Simulation summary

Compound & Case & Method & Remark & Result \\
\hline
H-terminated Si(001)-(2×1) except at the reaction site & reaction GeH3* → GeH* + H2(g) (elimination from an adsorbed fragment; the group's H leaves with one of its own H atoms) at the two atoms of one dimer (Si-GeH3 and Si-H), 2.36 nm² cell & ωB97M-V//r²SCAN+rVV10 with a CCSD(T) cluster correction & not checked against measurements; the surface rearranged as it relaxed & reaction energy to the separated products 1.48 eV; surface reaction energy excluding product desorption 1.42 eV; energy cost of desorbing the gaseous product from the surface 0.06 eV \\
the reaction Al(CH3)2* + TiCl4* → Al(CH3)2Cl* + TiCl3* on Al-terminated Al3Ti(110) & - & r²SCAN+rVV10//rev-vdW-DF2 & this method puts whole depositions too far uphill; an adsorbate has partly split; may include the slab's own magnetism & ΔE of reaction with adsorbates at infinite separation 0.41 eV \\
(100) surface of copper carrying 1.0 F per nm² on the terrace & etch step *CuF + *F → CuF2(g) (the Cu is an adatom, and takes F from the terrace), 1.01 nm² cell & r²SCAN+rVV10 & not checked against measurements; the open-shell product is less sure & reaction energy to the separated products 3.34 eV; desorption energy of the gaseous reaction product 3.46 eV \\
C2* → 2 C* on the Ru(10$\bar{1}$5) surface & - & optB88-vdW//rev-vdW-DF2 & not checked against measurements & ΔE of reaction with adsorbates at infinite separation 0.25 eV \\
(110) surface of molybdenum carrying 0.9 Br per nm² on the terrace & etch step *MoBr3 + *Br → MoBr4(g) (the Mo is an adatom, and takes Br from the terrace), 1.12 nm² cell & RPBE//r²SCAN+rVV10 & not checked against measurements; the initial surface has a lower form & ΔE$_{rxn}$ with the product adsorbed in its lowest-energy form found 0.22 eV \\
hydroxylated monoclinic HfO$_{2}$($\bar{1}$11) surface with terminal and bridging OH densities of 2.3 and 2.3 nm⁻², respectively & reaction O-H* + (O)2Hf(NMe2)2* → (O)3Hf(NMe2)* + HNMe2 (later ligand exchange; following O-H* + Hf(NMe2)4 → O-Hf(NMe2)3* + HNMe2 and then O-H* + O-Hf(NMe2)3* → (O)2Hf(NMe2)2* + HNMe2; the grafted Hf is bonded to four O of the surface), 1.31 nm² cell & r²SCAN+rVV10 & not checked against measurements; may be largely strain; the initial surface has a lower form & reaction energy to the separated products 1.84 eV; surface reaction energy excluding product desorption 0.04 eV \\
bare C54-TiSi2(001) & reaction [C4H7O]* + Hf(NMe2)4 → NMe2* + [C4H7O]Hf(NMe2)3* (Hf(NMe2)4 = tetrakis(dimethylamido)hafnium) at a full inhibitor layer of butanal (bound by butanal → C4H7O* + H*; 3.8 per nm²), less one molecule per cell,, 1.57 nm² cell & rev-vdW-DF2//r²SCAN+rVV10 & not checked against measurements; the slab has a lower form & reaction energy with the products still adsorbed, referenced to the separated reactants -0.08 eV \\
the reaction SiI2CH2CHCH2* → CH2CHCH2* + SiI2* on Co/Si-terminated CoSi(100) & - & RPBE//rev-vdW-DF2 & not checked against measurements; a pose with a barely broken bond is lower & ΔE of reaction with adsorbates at infinite separation -0.18 eV \\
methylated a-SiO$_{2}$ representing SiOCH, with surface densities of 2.8 nm⁻² for Si-CH$_{3}$ and 1.4 nm⁻² for OH & reaction nPrCOOH → C4H7O2* + H* (by O-H scission, opening one of the surface's Si-O bonds; nPrCOOH = butanoic acid), 1.45 nm² cell & HSE06-D3(BJ)//r²SCAN+rVV10 & not checked against measurements; one patch of a glass that a learned potential made; the slab may have a lower form & reaction energy with the products still adsorbed, referenced to the separated reactants -0.05 eV \\
amorphous Si$_{3}$N$_{4}$ with 4.3×10¹⁴ cm⁻² NH$_{2}$ and 4.3×10¹⁴ cm⁻² NH & reaction N-H* + RuCpEt(CO)2 → N-RuEt(CO)2* + CpH (RuCpEt(CO)2 = dicarbonyl(cyclopentadienyl)(ethyl)ruthenium) at a full inhibitor layer of acetylacetone (enol) (bound by Hacac + NH2* → C5H7O2* + NH3; 3.4 per nm²), less one molecule per cell,, 1.16 nm² cell & r²SCAN+rVV10 & not checked against measurements; its edge-sharing tetrahedra may be unusually reactive; one patch of a glass that a learned potential made; the slab has a lower form & reaction energy with the products still adsorbed, referenced to the separated reactants 1.38 eV \\
amorphous Ta2O5 with 4.7 OH per nm² & reaction O-H* + HfCl4 → O-HfCl3* + HCl at a full inhibitor layer of (dimethylamino)trimethylsilane (bound by SiMe3(NMe2) + H* → SiC3H9* + C2H7N; 3.9 per nm²), 1.27 nm² cell & HSE06-D3(BJ)//r²SCAN+rVV10 & not checked against measurements; one patch of a glass that a learned potential made; the slab has a lower form & net reaction energy with reactants and products at infinite separation 1.29 eV \\
*CH$_{3}$CH$_{2}$OH → *CH$_{3}$CH$_{2}$O + *H on Rh(111) predosed with chlorine to 6.0 atoms nm⁻² & 1.01 nm² cell & r²SCAN+rVV10//rev-vdW-DF2 & not checked against measurements; the slab's lower magnetic state isn't used & ΔE of reaction with adsorbates at infinite separation 0.39 eV \\
reaction of adsorbed NbF with adsorbed H to give adsorbed Nb and adsorbed HF on the Si-terminated (10$\bar{1}$2) surface of NbSi$_{2}$ & - & r²SCAN+rVV10//rev-vdW-DF2 & this method puts whole depositions too far uphill; the surface itself rearranges & ΔE of reaction with adsorbates at infinite separation 2.31 eV \\
MoNBr(ad) → MoN(ad) + Br(ad) on β-Mo$_{2}$N(001) (Mo/N-terminated) & - & RPBE//rev-vdW-DF2 & this method puts whole depositions too far uphill & ΔE of reaction with adsorbates at infinite separation 0.73 eV \\
the reaction AlBr2Cl* → AlBrCl* + Br* on Al-terminated γ-TiAl(110) & - & optB88-vdW//rev-vdW-DF2 & this method puts whole depositions too far uphill & ΔE of reaction with adsorbates at infinite separation 0.08 eV \\
otherwise H-covered Si(001)-2×1, with one C atom just under the site & reaction Cl* + H* → HCl(g) (recombinative desorption) at neighbouring atoms of two dimers in one row (Si-Cl and Si-H), 2.36 nm² cell & HSE06-D3(BJ)//r²SCAN+rVV10 & not checked against measurements & reaction energy to the separated products 3.29 eV; surface reaction energy excluding product desorption 3.00 eV; energy cost of desorbing the gaseous product from the surface 0.29 eV \\
reaction Ir(Cp)* + O* → Ir(cyclo[CCHCHCHCH])* + OH* on Ir(111) & - & optB88-vdW//rev-vdW-DF2 & this method puts whole depositions too far uphill & ΔE of reaction with adsorbates at infinite separation 1.00 eV \\
*SiCl$_{2}$F → *SiClF + *Cl on Mo$_{3}$Si(110) (Si-terminated) & - & RPBE//rev-vdW-DF2 & not checked against measurements & ΔE of reaction with adsorbates at infinite separation 0.28 eV \\
hydrogen transfer from adsorbed CH$_{3}$CH to the Si-terminated (10$\bar{1}$1) surface of hexagonal MoSi$_{2}$ to form adsorbed CH$_{3}$C & - & rev-vdW-DF2 & not checked against measurements & ΔE of reaction with adsorbates at infinite separation 0.22 eV \\
CH$_{3}$CH$_{2}$OH* → CH$_{3}$CHOH* + H* on Co(0001) & - & r²SCAN+rVV10//rev-vdW-DF2 & not checked against measurements & ΔE of reaction with adsorbates at infinite separation 0.05 eV \\
borosilicate glass with a 4:15 molar ratio of boron to silicon (model composition Si$_{30}$B$_{8}$O$_{72}$) & reaction B-O + NH3 → B-NH2 + H-O of one molecule with one B-O bond, at one 1.36 Å bond picked as typical, with the attacked B bonded to 3 O, and the leaving O to 1 B and 1 Si at an angle of 143° to the bond & r²SCAN+rVV10 & this method missed its lab check on reaction energies; the glass is a bond-switching model & ΔE$_{rxn}$ (vs. free molecule + empty glass, negative = favourable) 0.18 eV \\
the reaction SiH3SiHSiH3* → SiH3SiH* + SiH3* on Si-terminated tetragonal WSi2(112) & - & rev-vdW-DF2 & not checked against measurements & ΔE of reaction with adsorbates at infinite separation -0.53 eV \\
amorphous MoO3 with 4.1 OH per nm² (a model of molybdenum's native oxide) & reaction O-H* + MoCl5 → O-MoCl4* + HCl at a full inhibitor layer of 3-hexyne (bound by hexyne + H* → C6H11*; 2.7 per nm²), 1.46 nm² cell & optB88-vdW//r²SCAN+rVV10 & not checked against measurements; one patch of a glass that a learned potential made; the separated products may be too high & net reaction energy with reactants and products at infinite separation 0.17 eV \\
(001)-(2×1) surface of Ge, clean away from the reaction site & reaction Cl* + H* → HCl(g) (recombinative desorption) at the two atoms of one dimer (Ge-Cl and Sn-H), 2.56 nm² cell & RPBE//r²SCAN+rVV10 & not checked against measurements & reaction energy to the separated products 0.91 eV; surface reaction energy excluding product desorption 0.96 eV; energy cost of desorbing the gaseous product from the surface -0.05 eV \\
CH$_{3}$O* → CH$_{3}$* + O* on Pt(111) & - & rev-vdW-DF2 & not checked against measurements & ΔE of reaction with adsorbates at infinite separation -0.29 eV \\
reaction WH2Cp2* + O* → WH2(cyclo[CCHCHCHCH])(Cp)* + OH* on W(110) & - & optB88-vdW//rev-vdW-DF2 & this method puts whole depositions too far uphill & ΔE of reaction with adsorbates at infinite separation 0.46 eV \\
H transfer to the surface, SiHOC(CH$_{3}$)(CHC(CH$_{3}$)(O))* → SiOC(CH$_{3}$)(CHC(CH$_{3}$)(O))* + H*, on Ni(111) & - & RPBE//rev-vdW-DF2 & not checked against measurements & ΔE of reaction with adsorbates at infinite separation -0.10 eV \\
TaBr$_{2}$* + NH$_{2}$* formation from Ta(NH$_{2}$)Br$_{2}$* on the (10$\bar{1}$1) plane of ε-TaN with a terminating N layer & - & optB88-vdW//rev-vdW-DF2 & this method puts whole depositions too far uphill & ΔE of reaction with adsorbates at infinite separation -0.25 eV \\
amorphous SiCN:H with a hydrogen content of 21 at.% (simulation cell Si$_{46}$N$_{32}$C$_{26}$H$_{28}$) & reaction Si-N + H2O → Si-OH + H-N of one molecule with one Si-N bond, mean over 3 typical bonds & r²SCAN+rVV10 & this method missed its lab check on reaction energies; the glass is a bond-switching model; this glass's gap and easiest reactions may be those of defects; many such bonds gave no path; at some sites the attacked bond doesn't fully break & ΔE$_{rxn}$ (vs. free molecule + empty glass, negative = favourable) 0.95 eV \\
SiH$_{3}$CH$_{2}$CHCH$_{2}$_ad → SiH$_{2}$CH$_{2}$CHCH$_{2}$_ad + H_ad on δ-Ni$_{2}$Si (100) (Ni-terminated, axes b < a < c) & - & rev-vdW-DF2 & not checked against measurements & ΔE of reaction with adsorbates at infinite separation -0.26 eV \\
amorphous SiCN:H with a hydrogen content of 39 at.% (simulation cell Si$_{36}$N$_{22}$C$_{28}$H$_{54}$) & reaction Si-H + NH3 → Si-NH2 + H2 of one molecule with one Si-H bond, mean over 3 typical bonds & r²SCAN on r²SCAN+rVV10 geometries & the same calculation in r2SCAN+rVV10 missed its lab check on reaction energies; the glass is a bond-switching model; at some sites it includes a lasting rearrangement of the glass & reaction energy (relative to the gas-phase molecule and pristine glass, by-product in the gas phase, negative if exothermic) -0.28 eV \\
clean TiN(100) & reaction Hf(MeCp)2Me(OMe) → C14H19HfO* + H* (by C-H scission, with the H going to the surface's N; Hf(MeCp)2Me(OMe) = methoxo(methyl)bis(methylcyclopentadienyl)hafnium), 1.16 nm² cell & r²SCAN+rVV10 & not checked against measurements & reaction energy with the products still adsorbed, referenced to the separated reactants -0.57 eV \\